First-principles data

GFN1-xTB (tight binding) run on ordered Hf0.25Ti0.75O2 (space group C2/m), -1.6% strain applied along the [001] axis finished: volume per atom = 9.6 Å³ per atom
Stillinger-Weber (force field) run on ordered Cd0.75Zn0.25S0.5Se0.5 (space group Pm), -0.75% strain applied along the [010] axis finished: volume per atom = 24.8 Å³ per atom